{"compound": "first transition state in the aqueous cleavage of the Ga-P bond of Ga(OH)2(H2O)-PH2 (a cluster model of GaP) by acid hydrolysis with H3O⁺", "system": "4 further explicit waters, etchant at 1 mol/L, hydrolysis; at this point: H transfer", "method": "ωB97M-V/SMD//B3LYP-D4", "Ga-P WBO (bond to leaving group)": 0.79, "IAO charge on the central Ga atom [e]": 1.19, "q_IAO(leaving P) [e]": 0.03}
{"compound": "third intermediate in the aqueous oxidation of the Ga-P bond of Ga(OH)2(H2O)-PH2 (a cluster model of GaP) by H2O2 with H3O⁺", "system": "3 further explicit waters, etchant at 1 mol/L, its parts already together, multistep oxidation; at this point: with the bond whole and a new group other than water on the metal after the oxidant has split", "method": "ωB97M-V/SMD//B3LYP-D4", "Ga-P WBO (bond to leaving group)": 0.74, "IAO charge on the central Ga atom [e]": 1.12, "q_IAO(leaving P) [e]": 0.92}
{"compound": "transition state 1 in the aqueous-phase Ga–P scission of the GaP model cluster Ga(OH)2(H2O)-PH2 by HCl", "system": "3 further explicit waters, etchant at 1 mol/L, its parts already together, a path on which the metal first binds the new group; at this point: Ga-Cl forms", "method": "ωB97M-V/SMD//B3LYP-D4", "remark": "the vibrations don't confirm a saddle", "Ga-P WBO (bond to leaving group)": 0.98, "IAO charge on the central Ga atom [e]": 1.08, "q_IAO(leaving P) [e]": -0.18, "Ga-Cl Wiberg bond order (forming bond)": 0.15}
{"compound": "fourth transition state in the aqueous oxidation of the Ga-P bond of Ga(OH)2(H2O)-PH2 (a cluster model of GaP) by Br2", "system": "3 further explicit waters, etchant at 1 mol/L, multistep oxidation; at this point: Ga-P breaks", "method": "ωB97M-V/SMD//B3LYP-D4", "Ga-P WBO (bond to leaving group)": 0.31, "IAO charge on the central Ga atom [e]": 1.10, "q_IAO(leaving P) [e]": 0.33}
{"compound": "TS2 for cleavage of the Ga–P bond of the GaP model cluster Ga(OH)2(H2O)-PH2 by HF in water", "system": "3 further explicit waters, etchant at 1 mol/L, a path on which the metal first binds the new group; at this point: H transfer", "method": "ωB97M-V/SMD//B3LYP-D4", "Ga-P WBO (bond to leaving group)": 0.77, "IAO charge on the central Ga atom [e]": 1.21, "q_IAO(leaving P) [e]": 0.02}